Simulation summary

| Crystal | Symmetry | Functional | Result |
|---|---|---|---|
| C6 N4 | Pm$\bar{3}$m, cubic | r2SCAN+D3(BJ) | ρ$_{calc}$ 3.284 g/cm³; average nearest-neighbour interatomic distance 1.426 Å; a-axis lattice constant 5.060 Å; minimum pair distance r$_{min}$ around C sites 1.426 Å |
| Co4 Ge1 Si1 | P4/mmm, tetragonal | r2SCAN meta-GGA | ρ$_{calc}$ 7.438 g/cm³; average nearest-neighbour interatomic distance 2.277 Å; a-axis lattice constant 3.762 Å; lattice constant c 5.307 Å; average distance from the Co site to its 4 nearest neighbors 2.302 Å |
| scandium silver silicide Sc$_{3}$Ag$_{2}$Si$_{4}$ | C2/m, monoclinic | r2SCAN meta-GGA | ρ$_{calc}$ 4.850 g/cm³; average nearest-neighbour interatomic distance 2.534 Å; a-axis lattice constant 10.51 Å; b 4.045 Å; lattice constant c 7.930 Å; lattice angle β of the conventional cell 109.9 ° |
| titanium indium carbide TiIn$_{3}$C$_{3}$ | P6$_{3}$/mmc, hexagonal | DFT (PBEsol) | ρ$_{calc}$ 6.774 g/cm³; average nearest-neighbour interatomic distance 2.251 Å; a-axis lattice constant 3.550 Å; lattice constant c 19.24 Å; average distance from the Ti site to its 6 nearest neighbors 2.355 Å |
| sodium lanthanum hafnium oxide NaLaHf$_{2}$O$_{6}$ | P4/mmm, tetragonal | r2SCAN meta-GGA | ρ$_{calc}$ 7.552 g/cm³; average nearest-neighbour interatomic distance 2.192 Å; a-axis lattice constant 4.052 Å; lattice constant c 8.233 Å; average distance from the Hf site to its 6 nearest neighbors 2.050 Å |
| Ni3AuC | Pm-3m | r2SCAN meta-GGA | ρ$_{calc}$ 11.52 g/cm³; average nearest-neighbour interatomic distance 2.065 Å; a-axis lattice constant 3.814 Å; average distance from the C site to its 6 nearest neighbors 1.907 Å |
| cesium rubidium copper fluoride CsRbCu$_{2}$F$_{6}$ | I422, tetragonal | r2SCAN meta-GGA | ρ$_{calc}$ 4.983 g/cm³ |
| Se5 Sn5 Te1 Zn1 | Pmm2, orthorhombic | r2SCAN meta-GGA | ρ$_{calc}$ 5.875 g/cm³; average nearest-neighbour interatomic distance 2.804 Å; a-axis lattice constant 4.205 Å; b 5.964 Å; lattice constant c 13.32 Å; average distance from the Sn site to its 4 nearest neighbors 2.937 Å |